Simulation summary

AlMe2Cl on clean Co(0001), coverage 1.19 per nm², intact by r²SCAN+rVV10 (remark: partly dissociated, with a bond stretched by over 18%; at best metastable, as a reacted form is lower in r2SCAN+rVV10) → largest change in C-H bond length on adsorption 0.043 Å